Computed values

r²SCAN+rVV10 predicts that the reaction Si-H + HBr → Si-Br + H2 of one molecule with one Si-H bond in SiN:H (amorphous, H content 20 at.%, model Si₄₄N₆₂H₂₆) (at one 1.48 Å bond picked as typical, with the attacked Si bonded to 1 H and 3 N, and the leaving H to 1 Si, in the product) (remark: the glass is a bond-switching model) has an interatomic distance from the attacked Si center to the Br of the reacting molecule of 2.22 Å.